DFT results

| Crystal | Space group | Case | Functional | Remark | ΔE$_{sub}$ [eV] |
|---|---|---|---|---|---|
| Zr5Al3N | P63/mcm | S substituting for N, 1 in 4 | MACE-MPA-0 (machine-learned potential) | - | 0.49 |
| CsCl-type iron monosilicide | - | Fe-site Hf (Hf$_{\mathrm{Fe}}$), 1 in every 16 substituted | optB88-vdW | doubtful: it includes the strain energy of another functional's geometry | 3.18 |